Calculated properties

* ZnGe₂O₅ [C2/c]: HSE06 hybrid DFT (remark: without LO-TO splitting) top optical phonon 902 cm-1